DFT results

cubic LaCuO3 by Meep, on r2SCAN+U with the gap of HSE06 → wire-grid polarizer extinction ratio at 365 nm 20.8 dB, WGP transmittance at 365 nm 64 %
ZrW4O12 in I4/mmm, tetragonal by HSE06 hybrid DFT → calculated energy gap 0.00 eV
MgZnSeS in P3m1, trigonal by r2SCAN with the gap of HSE06, with independent particles → imaginary part of the film's refractive index at 633 nm 0.00, real part of the film's complex refractive index at 633 nm 2.29
MgMn5O8 in I-4m2, tetragonal by HSE06 hybrid DFT (remark: without scattering by spins) → aa component of the lattice thermal conductivity tensor at 300 K (phonon Boltzmann equation, DFT-HSE06) 16.17 W/(m·K), κ_L along b at 300 K (BTE, HSE06) 16.17 W/(m·K), lattice thermal cond. κ_latt ∥ c (T = 300 K, HSE06, Boltzmann eq.) 8.83 W/(m·K), average lattice thermal conductivity without isotope scattering at 300 K from the Boltzmann transport equation using HSE06 13.75 W/(m·K), highest principal lattice thermal conductivity at 300 K from the Peierls–Boltzmann equation with the HSE06 hybrid functional 16.17 W/(m·K)
BaAuGa(110) surface in P213, cubic by r2SCAN meta-GGA → vacuum work function 2.33 eV
Fe2Be(310) surface in I4/mcm, tetragonal by r2SCAN meta-GGA → vacuum work function 4.31 eV
Ti7Sn3H2 in Cmmm, orthorhombic by r2SCAN meta-GGA (remark: the magnetic order is undecided) → magnetic moment per atom 0.00 Bohr magnetons per atom
ZrFe3Si2(11-20) surface in P6/mmm, hexagonal by r2SCAN meta-GGA → surface energy γ 2.28 J/m2
V3Te4(20-1) surface in C2/m, monoclinic by r2SCAN meta-GGA → surface energy γ 0.25 J/m2
K2ThS3(021) surface in C2/m, monoclinic by r2SCAN+rVV10 → surface energy γ 0.59 J/m2
Ag2SbTe in P-6m2, hexagonal by G0W0@r2SCAN → τ_e at 2 eV (G₀W₀) 5.6 fs, inelastic mean free path of electrons at 2 eV from one-shot GW 2.4 nm, inelastic mean free path of electrons at 5 eV from one-shot GW 2.3 nm, G0W0 hole lifetime at 2 eV 5.5 fs, G0W0 hole inelastic mean free path at 2 eV 4.4 nm
HfGeTe4 in Cmc21, orthorhombic by Boltzmann equation in r2SCAN+rVV10 → off-diagonal share of the lattice thermal conductivity at 300 K from r2SCAN Boltzmann transport 1.00 %, κ_lat anisotropy (most conductive over least conductive direction) at T = 300 K in r2SCAN with a dispersion correction 6.66, r2SCAN BTE phonon thermal conductivity κ_ph in the direction of poorest heat conduction at 300 K 0.96 W/(m·K), r2SCAN+vdW average phonon linewidth-to-frequency ratio at 300 K 1.2 %, average lattice thermal conductivity at 300 K from the Boltzmann transport equation with r2SCAN 3.27 W/(m·K)